DFT results

Q: What does RPBE//r2SCAN+rVV10 give for the reaction HfI2* + Cl* + HI(g) → HfI3* + HCl(g) at a top Hf atom (originally bonded to 4 O and 3 Cl) on chlorinated monoclinic HfO2(-111), with 9.2 Cl per nm² (1.31 nm² cell) (remark: not checked against measurements; includes the strain of a crowded layer; may include a rearrangement of the surface)?
A: The reaction energy ΔE for taking up the ligand is -0.46 eV.

Task: estimate the RPBE//r2SCAN+rVV10 result for the reaction AlCl2* + F* + HCl(g) → AlCl3* + HF(g) at a top Al atom (originally bonded to 2 O and 2 F) on amorphous Al₂O₃ with 7.2 F/nm² (1.11 nm² surface cell) (remark: not checked against measurements; a state may be metastable; one patch of a glass that a learned potential made; the surface is metastable, as it has a lower form).
Answer: reaction energy ΔE for taking up the ligand 1.18 eV